Simulation summary

Task: estimate the LDA result for InCuPd2 [P4/mmm].
Answer: cell volume per atom 14.6 Å3/atom

Task: estimate the r²SCAN result for Pb4SnS2Se3 [Imm2].
Answer: cell volume per atom 27.9 Å3/atom

Q: What does SevenNet-l3i5 (machine-learned potential) give for SnTlScBr6 [P312] ([1-100] axis strained uniaxially by -0.75%)?
A: The cell volume per atom is 38.8 Å3/atom.

Task: estimate the r²SCAN+D3(BJ) result for PtTiS2Se2 [P-3m1] (pressure: 3 GPa).
Answer: cell volume per atom 18.9 Å3/atom